DFT results

- KCl2 in C2/m, (010) surface, 10.8 Å film: r2SCAN meta-GGA surface energy 0.33 J/m²
- VGe2 in P6_222, (11-20) slab, 8.7-Å-thick slab: HSE06 hybrid DFT (remark: doubtful: it includes the strain energy of another functional's geometry) surface energy 1.34 J/m²
- CdZn2Se3 in P31m, (10-10) slab, 18.4-Å-thick slab: PET-OMAD-S (machine-learned potential) surface energy 0.31 J/m²
- Sr3Au4Al2 in C2/m, (010) slab, 4.6-Å-thick slab: r2SCAN meta-GGA surface energy 0.84 J/m²
- MgCoO3 in R-3, (0001) surface, 4.5 Å film: r²SCAN+rVV10 (remark: doubtful: it includes the strain energy of another functional's geometry) surface energy 1.39 J/m²
- Sc2FePt in P4/mmm, (110) slab, 9.0-Å-thick slab: mBEEF (remark: doubtful: it includes the strain energy of another functional's geometry) surface energy 1.61 J/m²
- Ca2Rh2Sb in C2/c, (100) slab, 19.2-Å-thick slab: optPBE-vdW (remark: doubtful: it includes the strain energy of another functional's geometry) surface energy 1.17 J/m²
- Cs2PdHgCl6 in I4/mmm, (100) slab, 3.7-Å-thick slab: optB88-vdW (remark: doubtful: it includes the strain energy of another functional's geometry) surface energy 0.31 J/m²
- Ag2ZnSiO4 in I-4, (100) slab, 12.4-Å-thick slab: DFT (PBEsol) surface energy 0.79 J/m²
- CsCuBr3 in I4/mmm, (100) surface, 11.0 Å film: DFT (PBEsol) surface energy 0.13 J/m²
- Be3ZnO4 in I-42m, (100) slab, 6.0-Å-thick slab: r²SCAN+D3(BJ)-ATM surface energy 3.43 J/m²
- ZrAg2 in I4/mmm, (100) slab, 7.0-Å-thick slab: HSEsol (remark: doubtful: it includes the strain energy of another functional's geometry) surface energy 1.85 J/m²
- PtAl3 in Pnma, (100) slab, 13.7-Å-thick slab: AM05 (remark: doubtful: it includes the strain energy of another functional's geometry) surface energy 1.84 J/m²
- LaPt3Sb in I4mm, (100) surface, 12.5 Å film: PET-OMat-S (machine-learned potential) surface energy 0.80 J/m²
- Hf2In4Ga in P4/mbm, (100) surface, 15.0 Å film: OFR2 (remark: doubtful: it includes the strain energy of another functional's geometry) surface energy 1.39 J/m²
- RuCo2Ni2Al5 in Amm2, (010) surface, 8.0 Å film: DFT (PBEsol) surface energy 2.23 J/m²